r2SCAN run on Zr2Fe3Ni4 [C2/m] finished: magnitude of CQ(Ni) = 8.16 MHz, frequency of the uppermost Ni NQR line = 4.71 MHz
r2SCAN+rVV10 run on NbVCSe2 [P3m1] finished: magnitude of CQ(V) = 2.21 MHz, frequency of the uppermost V NQR line = 0.473 MHz, electric field gradient Vzz at C = 0.35 ×10²¹ V/m², electric field gradient asymmetry η at the carbon nucleus = 0.00
r2SCAN+rVV10 run on K2InI3 [Immm] finished: magnitude of CQ(In) = 16.8 MHz, frequency of the uppermost In NQR line = 2.80 MHz
r2SCAN+rVV10 run on K2BaThS4 [P2/m] finished: magnitude of CQ(Th) = 1730 MHz, frequency of the uppermost Th NQR line = 469 MHz
r2SCAN+U run on bismuth manganite [Cc] finished: magnitude of CQ(Mn) = 11.2 MHz, frequency of the uppermost Mn NQR line = 3.12 MHz
r2SCAN run on TaB [Cmcm] finished: magnitude of CQ(B) = 0.358 MHz, frequency of the uppermost B NQR line = 0.191 MHz
r2SCAN+rVV10 run on BaBi2Sb [C2/m] finished: magnitude of CQ(Bi) = 547 MHz, frequency of the uppermost Bi NQR line = 90.2 MHz, electric field gradient Vzz at Sb = -46.0 ×10²¹ V/m², electric field gradient asymmetry η at the antimony nucleus = 0.17, magnitude of CQ(Sb) = 604 MHz, frequency of the uppermost Sb NQR line = 180 MHz
r2SCAN run on Sc3CuN [Cmcm] finished: magnitude of CQ(N) = 0.218 MHz, frequency of the uppermost N NQR line = 0.209 MHz